First-principles data

compound  space group  case  method  remark  result
monoclinic zirconium oxide  -  Mnᵢ, in the lowest-energy configuration along its migration path  PBEsol  a rival form or path lies close; not checked against measurements  relaxation volume for q = +2, EF at the VBM 5.9 Å³; relaxation volume in charge state +2 with the Fermi level at the conduction band minimum 7.8 Å³
Ir  Fm-3m  Ar trapped at a vacancy, Ar next to 12 Ir  r2SCAN  rough, from a coarse k-mesh  relaxation volume 6.9 Å³